HSE06 run on ordered Hf₀.₇₅Ti₀.₂₅O₂ (space group No. 25) (remark: doubtful: it includes the strain energy of another functional's geometry) finished: energy relative to the Immm order = 3.657 meV/atom
PBEsol run on ordered Hg₀.₇₅Zn₀.₂₅S₀.₇₅Se₀.₂₅ (space group No. 6) finished: formation energy = -0.31 eV per atom
PBE+D3(BJ) run on Sn₃S₅Se (space group No. 156), uniaxially strained by -3% along [0001] finished: mean electron effective mass = 0.34 electron masses
PBE run on BeHg2Zn2O5 (space group C2/m) finished: volume = 13.0 Å³ per atom